Computed values

compound	case	functional	remark	result
α-cristobalite SiO2(101) with 4.9 single silanols per nm²	band of the Si-O stretch of OH bonded to Si (mixed with the motion of the slab's own bonds; the higher in wavenumber of 2 such; 2 modes per cell) at the reacting site before the step O-HfCl3* + MeNH2 → O-HfCl2(NHMe)* + HCl (earlier: HfCl4 binds at O-H and loses Cl as HCl), 1.6 nm² cell	rev-vdW-DF2	-	average length of the stretching bonds 1.629 Å
interstitial Ir atom in organosilicate glass (SiCOH) with a single methyl group per Si	charge -1, Fermi level at mid-gap, mean over cells' lowest sites	PBEsol on r²SCAN geometries	not checked against measurements; the glass is a bond-switching model	solution energy relative to bulk Ir 4.69 eV; dissolution energy with respect to a free Ir atom -3.68 eV